Simulation summary

Q: What does rev-vdW-DF2//r2SCAN+rVV10 give for the reaction MoF6 → MoF5* + F* on TiN(111) surface with 1 ML of NH at the lattice positions of the next N layer (0.93 nm² of surface per supercell) (remark: not checked against measurements)?
A: The ΔE, separated reactants → adsorbed products, annealed surface is -0.87 eV.

Task: estimate the HSE06-D3(BJ)//r2SCAN+rVV10 result for the reaction Mo(CO)6 → Mo(CO)5* + CO on hydroxylated wz-ZnO(0001) slab with a bridging OH surface density of 5.6 nm⁻² (1.08 nm² of surface per supercell) (remark: not checked against measurements; the polar slab has an unscreened field).
Answer: ΔE_rxn (separated reactants → adsorbed products) -0.58 eV, ΔE, separated reactants → separated products -0.34 eV and product desorption energy 0.24 eV

Task: estimate the optB88-vdW//r2SCAN+rVV10 result for the reaction F* + MoOCl4 → Cl* + MoOFCl3 on a-SiO₂ (F coverage: 4.1 nm⁻²) (1.45 nm² of surface per supercell) (remark: not checked against measurements; one patch of a glass that a learned potential made; the slab has a lower form).
Answer: ΔE_rxn (separated reactants → adsorbed products) -0.05 eV, ΔE, separated reactants → separated products 0.40 eV and product desorption energy 0.46 eV

Q: What does optB88-vdW//r2SCAN+rVV10 give for the reaction Hf(NMe2)4 → Hf(NMe2)3* + NMe2* (Hf(NMe2)4 = tetrakis(dimethylamido)hafnium) at a full inhibitor layer of benzenethiol (bound by PhSH → C6H5S* + ½ H2; 1.9 per nm²) on bare Ru(0001) slab (1.57 nm² of surface per supercell) (remark: not checked against measurements; the inhibitors move aside, over an unknown barrier)?
A: The ΔE_rxn (separated reactants → adsorbed products) is -0.15 eV.

Q: What does optB88-vdW//r2SCAN+rVV10 give for the reaction [C4H9S]* + Ru(EtCp)2 → EtCp* + [C4H9S]Ru(EtCp) (Ru(EtCp)2 = bis(ethylcyclopentadienyl)ruthenium) at a full inhibitor layer of butanethiol (bound by BuSH + NH2* → C4H9S* + NH3; 3.4 per nm²), less one molecule per cell, on silicon (100)-(2×1) surface in which every dimer carries one NH₂ group and one hydrogen atom (NH₂ always on the same side of the row) (1.18 nm² of surface per supercell) (remark: not checked against measurements)?
A: The ΔE, separated reactants → separated products is 2.21 eV.

Q: What does r2SCAN+rVV10 give for the reaction MoF6 → MoF5* + F* at a full inhibitor layer of ethanol (bound by EtOH → C2H5O* + ½ H2; 6.7 per nm²) on bare W(110) slab (1.48 nm² of surface per supercell) (remark: not checked against measurements)?
A: The ΔE_rxn (separated reactants → adsorbed products) is -3.19 eV.

Task: estimate the rev-vdW-DF2//r2SCAN+rVV10 result for the reaction Ru(C6H6)(chd) → C12H13Ru* + H* (by C-H scission; Ru(C6H6)(chd) = (benzene)(1,3-cyclohexadiene)ruthenium) at a full inhibitor layer of aniline (bound by aniline → C6H6N* + ½ H2; 5.4 per nm²), less one molecule per cell, on bare Cu(111) slab (1.48 nm² of surface per supercell) (remark: not checked against measurements; a surface atom is drawn up, over an unknown barrier).
Answer: ΔE_rxn (separated reactants → adsorbed products) 2.67 eV

Q: What does rev-vdW-DF2//r2SCAN+rVV10 give for the reaction Ru(tmm)(CO)3 → Ru(tmm)(CO)2* + CO (Ru(tmm)(CO)3 = tricarbonyl(trimethylenemethane)ruthenium) at a full inhibitor layer of acetylacetone (enol) (bound by Hacac + OH* → C5H7O2* + H2O; 2.5 per nm²), less one molecule per cell, on model Ru native oxide: disordered RuO₂ overlayer on Ru(0001), 3.8 OH per nm² (1.57 nm² of surface per supercell) (remark: not checked against measurements; its electronic state is in doubt; one patch of a glass that a learned potential made; other bonds change too)?
A: The ΔE, separated reactants → separated products is 0.46 eV.

Q: What does HSE06-D3(BJ)//r2SCAN+rVV10 give for the reaction [C6H6N]* + Hf(OiPr)4 → OiPr* + [C6H6N]Hf(OiPr)3 (Hf(OiPr)4 = tetraisopropoxohafnium) at a full inhibitor layer of aniline (bound by aniline + OH* → C6H6N* + H2O; 4.2 per nm²), less one molecule per cell, on amorphous HfO₂ film surface with an areal OH density of 6.7/nm² (1.19 nm² of surface per supercell) (remark: not checked against measurements; in the adsorbed product the ligand only bridges to the surface; one patch of a glass that a learned potential made)?
A: The ΔE_rxn (separated reactants → adsorbed products) is -0.64 eV.

Q: What does optB88-vdW//r2SCAN+rVV10 give for the reaction Ru(EtCp)2 → C14H17Ru* + H* (by C-H scission; Ru(EtCp)2 = bis(ethylcyclopentadienyl)ruthenium) at a full inhibitor layer of trimethoxy(propyl)silane (bound by Si(nPr)(OMe)3 → SiC6H15O3* + ½ H2; 1.4 per nm²) on bare Co(0001) slab (1.47 nm² of surface per supercell) (remark: not checked against measurements; the inhibitors move aside, over an unknown barrier)?
A: The ΔE_rxn (separated reactants → adsorbed products) is -0.86 eV.

Q: What does optB88-vdW//r2SCAN+rVV10 give for the reaction HfCl4 → HfCl3* + Cl* at a full inhibitor layer of 3-hexyne (bound by hexyne + H* → C6H11*; 2.8 per nm²) on wz-CoO(0001) with 5.7 bridging OH nm⁻², as a model of the native oxide on cobalt (1.40 nm² of surface per supercell) (remark: not checked against measurements; in the adsorbed product the ligand only bridges to the surface; this method nearly closes the oxide's gap)?
A: The ΔE_rxn (separated reactants → adsorbed products) is -0.63 eV.

Q: What does rev-vdW-DF2//r2SCAN+rVV10 give for the reaction CoCp2 → C10H9Co* + H* (by C-H scission; CoCp2 = bis(cyclopentadienyl)cobalt) on bare Mo(110) (1.12 nm² cell) (remark: not checked against measurements)?
A: The ΔE, separated reactants → adsorbed products, annealed surface is -4.78 eV.

Q: What does optB88-vdW//r2SCAN+rVV10 give for the reaction Ru(EtCp)* + H2 → RuH* + EtCpH on amorphous Ta₂O₅ with 4.7 OH per nm² after the reaction O-H* + Ru(EtCp)(NC4H4) → O-Ru(EtCp)* + pyrrole (1.27 nm² of surface per supercell) (remark: not checked against measurements; one patch of a glass that a learned potential made; the slab has a lower form)?
A: The ΔE_rxn (separated reactants → adsorbed products) is -0.07 eV, the ΔE, separated reactants → separated products is 2.13 eV and the product desorption energy is 2.20 eV.

Task: estimate the r2SCAN+rVV10 result for the reaction O-H* + MoO2(acac)2 → O-MoO2(acac)* + Hacac (MoO2(acac)2 = bis(acetylacetonato)dioxomolybdenum) on Cu₂O(100) surface bearing 5.6 bridging OH groups per nm², representing the native oxide of copper (1.43 nm² of surface per supercell) (remark: not checked against measurements).
Answer: ΔE, separated reactants → separated products -0.83 eV

Task: estimate the r2SCAN+rVV10 result for the reaction [C2H3O2]* + Hf(NMe2)4 → NMe2* + [C2H3O2]Hf(NMe2)3* (Hf(NMe2)4 = tetrakis(dimethylamido)hafnium) at a full inhibitor layer of acetic acid (bound by AcOH → C2H3O2* + H*; 3.2 per nm²) on clean (001) surface of C54-type TiSi₂ (1.57 nm² of surface per supercell) (remark: not checked against measurements; the slab has a lower form).
Answer: ΔE_rxn (separated reactants → adsorbed products) -0.47 eV

Task: estimate the optB88-vdW//r2SCAN+rVV10 result for the reaction Hf(NMe2)4 → C8H23HfN4* + H* (by C-H scission; Hf(NMe2)4 = tetrakis(dimethylamido)hafnium) on clean TiC(100) (1.21 nm² of surface per supercell) (remark: not checked against measurements).
Answer: ΔE_rxn (separated reactants → adsorbed products) -1.81 eV